First-principles data

orthorhombic (Pca2_1) Hf$_{0.5}$Zr$_{0.5}$O$_{2}$(001) ferroelectric capacitor with Ta-terminated TaN(111) electrodes at zero bias, 8 cation planes thick, ordered alloy, rock-salt TaN strained to fit the film, abrupt single-domain model, polarization counted from cubic fluorite, with 1 O added for each outermost cation at its top interface, polarized toward the top interface, at the interface that the polarization points toward / r²SCAN+rVV10 (remark: not checked against measurements; an electrode reconstructed; the film reconstructed here) / density of atomic contacts across the interface between film-side O and electrode-side Ta: 29.0 per nm² / shortest contact distance between film O and electrode Ta atoms: 1.96 Å / avg. contact length, film O to electrode Ta: 2.19 Å / density of atomic contacts across the interface between film-side Zr and electrode-side Ta: 15.1 per nm² / shortest contact distance between film Zr and electrode Ta atoms: 2.94 Å / avg. contact length, film Zr to electrode Ta: 3.55 Å